First-principles data

MACE-MPA-0 (machine-learned potential) run on ordered ZrSn0.5Ge0.5SiN4 (space group Pm) (remark: doubtful: the cell and its end members may not have kept one structure) finished: ΔE_mix vs. Pm Sn3GeSi2N8 and Pm Zr3GeSi2N8 = 12.14 meV/atom
MS2 run on ZrSn2GeSi2N8 (space group Pm) (remark: doubtful: it includes the strain energy of another functional's geometry) finished: ΔE_mix vs. Pm Sn3GeSi2N8 and Pm Zr3GeSi2N8 = 12.53 meV/atom